DFT results

* a free-standing (011) film of 3 cation layers cut from antipolar orthorhombic (Pbca) Hf0.5Zr0.5O2, indexed on a 10.0 × 5.2 × 5.1 Å cell, Hf and Zr in alternate planes, bare: one-shot HSE06 on r2SCAN+rVV10 orbitals and geometries (remark: not checked against measurements; the film left that phase as it relaxed, and what it became depends on the search) surface excess energy per unit area relative to the parent crystal, averaged over both sides 1.208 J/m2